m-hafnium(IV) oxide, La_Hf-Y_Hf pair by r²SCAN → binding energy (positive if they attract) (La_Hf(-1) + Y_Hf(-1) → La_Hf–Y_Hf(-2)) -0.15 eV
yavapaiite-type BaGe(PO4)2 (0 0 1) surface, terminated by half a layer of Ba, with O beneath, from the bulk band edges by r²SCAN → electron affinity -1.20 eV
Sr2MgWO6 (I4/m), (101) surface, ending in half a plane of Mg over O by r²SCAN → surface energy 1.38 J/m²
monoclinic indium(II) selenide, Sb_Se by DD-RSH-CAM → transition level above valence band (+3/+1) 0.14 eV, transition level below conduction band (+3/+1) 1.54 eV, transition level above valence band (+1/-1) 0.42 eV, transition level below conduction band (+1/-1) 1.25 eV
HgP2 (0001) surface (P6_3/mmc), terminated by half a layer of Hg, with P beneath by r2SCAN+rVV10 → tensile surface stress averaged over directions 0.1 N/m
tetragonal yttrium oxide fluoride (1 0 0) surface, YOF-terminated, with YOF beneath, from the bulk band edges by HSE → ionization potential 6.24 eV
SrVxGe1−xO3 (x = 0.5) (Pm-3m), random substitutional alloy by HSE → calculated band gap 2.16 eV
PaOSeCl (R3m) by r2SCAN+rVV10 → volume 21.7 Å³ per atom
V0.25Ti0.75N (Fm-3m), random alloy by r²SCAN → volume 9.4 Å³ per atom
CaCoxMg1−xSi2O6 (x = 0.25) (C2/c), random substitutional alloy by r2SCAN+U → volume 11.0 Å³ per atom
kesterite AgCuZnSnSe4, Mg_Cu by HSE → transition level above valence band (+1/0) 0.79 eV, transition level below conduction band (+1/0) 0.00 eV
Ba2CaF6 (1 1 0) surface (Immm), F-terminated, with 2 F beneath by r²SCAN → outer atoms move out from slab middle (F) -0.18 Å
Co4Ni3 (0 1 7) surface (Immm), Co4Ni3-terminated, with Co4Ni3 beneath by r²SCAN → work function 5.02 eV
Bi3SeS3 (0 0 1) surface (P2_1/m), Bi-terminated, with 2 S beneath by r2SCAN+rVV10 → surface energy 0.29 J/m²
Si (elemental silicon), Te_Si-C_i pair by r²SCAN (remark: the host may rearrange around Te_Si–C_i(0)) → binding energy (positive if they attract) (Te_Si(0) + C_i(0) → Te_Si–C_i(0)) 1.43 eV
MgRhF6 (R-3), (01-12) surface, ending in half a plane of F over 2 F and MgRh by r²SCAN → tensile surface stress averaged over directions 0.3 N/m